| compound | space group | theory | remark | ΔH_f [eV atom⁻¹] |
|---|---|---|---|---|
| AgNaSn2I6 | R3 | PBEsol+D3(BJ) | doubtful: it includes the strain energy of another functional's geometry | -0.85 |